Within HSE06, a (10-10) slab of magnesium cadmium zinc selenide MgCdZnSe3 (space group P63mc) (10.8 Å film) is found to have a calculated E_gap of 2.50 eV.

A (110) slab of sodium gold carbide NaAuC2 (space group P4/mmm) (7.9 Å film) was studied in r2SCAN, where its calculated E_gap equals 1.69 eV.

Within HISS, the (010) surface of PdSnS (space group Pca21) (12.2 Å film) (remark: doubtful: the k-points may have missed a band edge, or a crossing of bands) is found to have a calculated E_gap of 0.31 eV.

Within r²SCAN+rVV10, the (100) surface of Na2CrO4 (space group I-42m) (13.8 Å film) is found to have a calculated E_gap of 2.96 eV.

Within HSE06+D3, a two-dimensional structure of Sn3HfS5Se3 (space group Pm) (1 layer) is found to have a calculated E_gap of 1.13 eV.

the lithium barium strontium oxide Li4BaSrO4 (space group C2/m) was studied in HSE06, where its calculated E_gap equals 4.92 eV.

Within PBEsol, a (110) slab of Sc-Pd-Au compound Sc2PdAu (space group P4/mmm) (4.7 Å film) is found to have a calculated E_gap of 0.00 eV.

A (010) slab of Y-Ir-Ni compound Y2IrNi (space group P21/m) (6.1 Å film) was studied in HISS+SOC, where its calculated E_gap equals 0.00 eV.

Within r2SCAN, the SnGeTe3(010) surface (space group Ima2) (12.6 Å film) is found to have a calculated E_gap of 0.00 eV.

Within HSE06, the (100) surface of Ti2NbCN2 (space group I4mm) (9.1 Å film) is found to have a calculated E_gap of 0.00 eV.

Within HSE06, the molybdenum tungsten selenide MoWSe6 (space group Amm2) is found to have a calculated E_gap of 0.00 eV.

Within HSE06, a film with its surfaces parallel to the (110) planes of Ti-Ta-Ru-Al compound TiTa2Ru4Al (about 9 Å thick, with Ga for the outermost Al) is found to have a calculated E_gap of 0.00 eV.